Crystal  Symmetry  System  Functional  Remark  ²⁹Si isotropic hyperfine coupling constant [MHz]  Silicon-29 dipolar hyperfine coupling constant (A∥ − A_iso)/2 [MHz]
β-Si3N4  P63/m, No. 176  Pd replacing Si (Pd_Si), charge -2, spin 1, about Cs symmetry, nucleus: Si with 4 N at 1.64 to 1.77 Å, 2.95 Å from the atom with the most spin, mean of 2 alike  DD-PBE0 on HSE06 geometries  the isotropic part lacks core polarization  -2.61  -0.54
4H-SiC  P63mc  Ta on Si's site, 4H polytype, charge 0, spin 1/2, on the quasi-cubic site of Si, about C1 symmetry, nucleus: Si with 4 C at 1.86 to 1.91 Å, 3.04 Å from the atom with the most spin  HSE06  not fully relaxed; the isotropic part lacks core polarization  -75.3  -1.90
zircon-type HfSiO4  -  N–Al defect pair (N_O–Al_Si), charge +3, spin 1/2, about C1 symmetry, nucleus: Si with 4 O at 1.62 to 1.64 Å, 3.02 Å from the atom with the most spin  PBEsol on HSE06 geometries  the isotropic part lacks core polarization  -0.05  -0.47
α-quartz SiO2  P3221, No. 154  vacancy–S defect pair (V_O–S_O), charge +1, spin 1/2, about C1 symmetry, nucleus: Si with 2 O at 1.61 to 1.63 Å and 1 S at 2.10 Å, with the most spin  HSE06  this charge is never the stable one; the isotropic part lacks core polarization  -1025  -58.9
c-Si  -  In–Au defect pair (In_Si–Au_Si), charge 0, spin 1, about C3v symmetry, nucleus: Si with 4 Si at 2.35 to 2.36 Å, 5.72 Å from the atom with the most spin, mean of 3 alike  PBEsol on HSE06 geometries  the ground state is unsure; the isotropic part lacks core polarization  -5.15  -1.38
zinc-blende Si0.5Ge0.5  -  P–P defect pair (P_Si–P_Ge), an ordered alloy, charge +1, spin 1/2, about C3v symmetry, nucleus: Si with 4 Ge at 2.40 Å, 7.95 Å from the atom with the most spin, mean of 3 alike  DD-PBE0 on HSE06 geometries  the isotropic part lacks core polarization  -20.2  -1.40
monoclinic HfO2  -  Ta–Si defect pair (Ta_Hf–Si_Hf), charge 0, spin 1/2, about C1 symmetry, nucleus: Si with 3 O at 1.67 to 1.70 Å, part of the defect and with the most spin  r²SCAN on HSE06 geometries  the isotropic part lacks core polarization  -1697  -58.9
β-Ga2O3  -  Si–Fe defect pair (Si_Ga–Fe_Ga), charge +1, spin 5/2, on the Ga site with 4 O at a mean 1.84 Å and the Ga site with 6 O at a mean 2.00 Å, about Cs symmetry, nucleus: Si with 4 O at 1.65 Å, part of the defect, 3.29 Å from the atom with the most spin  DD-PBE0 on HSE06 geometries  the isotropic part lacks core polarization  -0.67  -0.40